According to r2SCANh, Hg₇Zn₈SnS₁₆ (space group P1, triclinic) has a calculated electronic band gap E_g with SOC included of 1.18 eV, a density of 5.84 g/cm3 and a ΔE vs. competing phases of 77 meV/atom.
According to r2SCANh, Zn16SnGe8Si7N32 (space group P1) has a calculated electronic band gap E_g with SOC included of 3.69 eV, a density of 5.68 g/cm3 and a ΔE vs. competing phases of 13 meV/atom.
According to HSEsol, MgZn₁₅Be₁₆Te₃₂ (space group I-4m2, tetragonal) has a calculated electronic band gap E_g with SOC included of 2.14 eV, a density of 5.44 g/cm3 and a ΔE vs. competing phases of 26 meV/atom.
According to r2SCANh, Ag₈InGa₇O₁₆ (space group P1, triclinic) has a calculated electronic band gap E_g with SOC included of 1.32 eV, a density of 6.45 g/cm3 and a ΔE vs. competing phases of 94 meV/atom.
At the HSE06 level, LiTl7S8O24F8 (space group Cm) shows a calculated electronic band gap E_g with SOC included of 5.78 eV, a density of 4.38 g/cm3 and a ΔE vs. competing phases of 12 meV/atom.
At the r2SCANh level, ZrTi7Sn16O32 (space group I222) shows a calculated electronic band gap E_g with SOC included of 1.93 eV, a density of 5.42 g/cm3 and a ΔE vs. competing phases of 48 meV/atom.
At the HSE06 level, Pb₄Zr₃TiO₁₂ (space group Pm, monoclinic) shows a calculated electronic band gap E_g with SOC included of 3.66 eV.
According to HSEsol, Al32Si15CTe16 (space group P-4) has a calculated electronic band gap E_g with SOC included of 1.25 eV, a density of 3.42 g/cm3 and a ΔE vs. competing phases of 55 meV/atom.
According to HSEsol, Hg₇Zn₂₄SiSe₃₂ (space group Cm, monoclinic) has a calculated electronic band gap E_g with SOC included of 0.79 eV, a density of 6.05 g/cm3 and a ΔE vs. competing phases of 45 meV/atom.
At the HSE06 level, Pr15BiI16O80 (space group C2) (remark: 4f levels left out) shows a calculated electronic band gap E_g with SOC included of 3.18 eV.
According to HSE06, Ca₇BeZr₁₂O₃₂ (space group Cm, monoclinic) has a calculated electronic band gap E_g with SOC included of 5.20 eV.
According to r2SCANh, MgZn7Te8O32 (space group C2) has a calculated electronic band gap E_g with SOC included of 2.71 eV, a density of 6.32 g/cm3 and a ΔE vs. competing phases of 4 meV/atom.
At the r2SCANh level, Ga₃₅AlN₃₆ (space group P3m1, trigonal) shows a calculated electronic band gap E_g with SOC included of 3.19 eV, a density of 6.09 g/cm3 and a ΔE vs. competing phases of 0 meV/atom.
According to r2SCANh, LuY17Bi6O36 (space group P1) has a calculated electronic band gap E_g with SOC included of 3.35 eV, a density of 6.31 g/cm3 and a ΔE vs. competing phases of 101 meV/atom.
According to r2SCANh, Ag₁₅CuCd₈Si₈S₃₂ (space group P1, triclinic) has a calculated electronic band gap E_g with SOC included of 2.13 eV, a density of 4.51 g/cm3 and a ΔE vs. competing phases of 2 meV/atom.
According to r2SCANh, Ag₄₀PbSi₇O₃₂ (space group Cm, monoclinic) has a calculated electronic band gap E_g with SOC included of 1.32 eV, a density of 7.60 g/cm3 and a ΔE vs. competing phases of 22 meV/atom.